First-principles data

- beta-Si3N4, Sb_N defect, ground-state structure at each charge state q: r2SCAN (remark: not checked against measurements) (0/-2) level relative to the valence band maximum 4.06 eV, pressure dependence of the (0/-2) level above EV, d(ET − EV)/dP -3 meV/GPa, shift per unit pressure of the (0/-2) trap depth measured from the conduction band edge, EC − ET 17 meV/GPa
- hexagonal La2O3, Mn_La defect, ground-state structure at each charge state q: HSE06 (remark: not checked against measurements) (+2/0) level relative to the valence band maximum 1.46 eV, pressure dependence of the (+2/0) level above EV, d(ET − EV)/dP -28 meV/GPa, shift per unit pressure of the (+2/0) trap depth measured from the conduction band edge, EC − ET 33 meV/GPa
- monoclinic HfZrO4 in P21, W_Zr defect, ordered alloy: DD-RSH-CAM (remark: spin-orbit coupling matters here, and is left out; less sure for a partly filled d or f shell) (+2/+1) level relative to the valence band maximum 3.58 eV, (+2/+1) level's depth below the conduction band minimum 3.16 eV, (+1/0) level relative to the valence band maximum 3.91 eV, (+1/0) level's depth below the conduction band minimum 2.83 eV, (0/-1) level relative to the valence band maximum 5.25 eV, (0/-1) level's depth below the conduction band minimum 1.49 eV
- HfO2 in Pca21, vacancy of O next to a vacancy of O, in its lowest form at each charge: HSE06 (remark: its two charges lie on unlike sites or axes; not checked against measurements) (0/-2) level relative to the valence band maximum 5.18 eV, pressure dependence of the (0/-2) level above EV, d(ET − EV)/dP 11 meV/GPa, shift per unit pressure of the (0/-2) trap depth measured from the conduction band edge, EC − ET -3 meV/GPa